Computed values

monoclinic ZrO$_{2}$ (space group #14), N-Ti pair (N$_\text{O}$–Ti$_\text{Zr}$), charge +2, spin 1/2, on the O site with 3 Zr at a mean 2.09 Å, about C1 symmetry, nucleus: Ti with 6 O at 1.92 to 2.28 Å and 1 N at 2.02 Å, part of the defect, 2.02 Å from the atom with the most spin
functional: HSE06
remark: not checked against measurements
quadrupole coupling constant eQV_zz/h for titanium-47: -40.3 MHz
electric field gradient asymmetry parameter: 0.48